Simulation summary

P1 Pt2 [#4], non-spin-polarized / r²SCAN / volume 16.2 Å³ per atom
Al1 Mn1 Si2 [#63] / r²SCAN / volume 15.4 Å³ per atom
Fe3 Se5 Ta1 [#2] / r²SCAN+rVV10 / net moment 0.00 μB per atom
perovskite CaNbO3 / r²SCAN / shear modulus 83 GPa / Young's modulus 215 GPa
NaAgCuAuS2 [I-4m2] / r²SCAN / density 6.44 g/cm³ / energy above competing phases 20 meV/atom / cohesive energy 3.35 eV/atom
Mg1 Mo3 O6 [#8] / r²SCAN / density 5.90 g/cm³ / energy above competing phases 179 meV/atom / cohesive energy 5.60 eV/atom
SrW2O7 [P-1] / r²SCAN / calculated band gap 4.28 eV
Nb4P3 [I-43d] / r²SCAN / calculated band gap 0.00 eV